DFT results

Task: estimate the r2SCAN result for interstitial H (charge -1; with two electrons trapped on metals) in a-In-Ga-O (cation ratio In:Ga = 2:1) (remark: not checked against measurements; a learned potential made the glass; with the core hole its sign may differ; most sites may ionize in a larger cell; some sites aren't minima in HSE06; some sites include a lasting rearrangement of the glass; most sites are probably less stable than at charge +1).
Answer: scatter (1σ) of the initial-state O 1s binding-energy shift among 33 sites, each averaged over the non-hydroxyl O within 4 Å of the defect, relative to the same atoms without it 0.11 eV

Q: What does r2SCAN give for an O vacancy holding two H (charge +2) in low-density a-InGaZnO4 model with ρ = 5.53 g·cm⁻³ (remark: not checked against measurements; a learned potential made the glass; with the core hole its sign may differ; some sites include a lasting rearrangement of the glass)?
A: The scatter (1σ) of the initial-state O 1s binding-energy shift among 8 sites, each averaged over the non-hydroxyl O within 4 Å of the defect, relative to the same atoms without it is 0.06 eV.